Simulation summary

Ba2ZnSbP (P21/m)
functional: r2SCAN+rVV10
volume per atom: 33.6 Å³ per atom

hexagonal LuO3Sc (No. 194)
functional: r2SCAN meta-GGA
volume per atom: 13.1 Å³ per atom

rhombohedral InNi2O6Sn (No. 146)
functional: r2SCAN+U
volume per atom: 10.9 Å³ per atom

Y6FeTe2 (P-62m)
functional: r2SCAN+rVV10
volume per atom: 26.9 Å³ per atom

triclinic C10H13O11Pr (No. 2)
functional: r2SCAN+rVV10
volume per atom: 9.4 Å³ per atom

tetragonal MnO5Sr3 (No. 140)
functional: r2SCAN+U
volume per atom: 14.8 Å³ per atom

tetragonal MgZn2Zr (No. 123)
functional: r2SCAN meta-GGA
volume per atom: 17.7 Å³ per atom

triclinic RbSb2Se4 (No. 2)
functional: r2SCAN+rVV10
volume per atom: 29.9 Å³ per atom

orthorhombic Ag2AlSiSr (No. 44)
functional: r2SCAN meta-GGA
volume per atom: 21.2 Å³ per atom

orthorhombic Hg5Na (No. 65)
functional: r2SCAN meta-GGA
volume per atom: 25.1 Å³ per atom

tetragonal NSb2Ti4 (No. 139)
functional: r2SCAN meta-GGA
volume per atom: 17.2 Å³ per atom

Ba3Mn2TaO9 (C2/m)
functional: r2SCAN+U
volume per atom: 12.9 Å³ per atom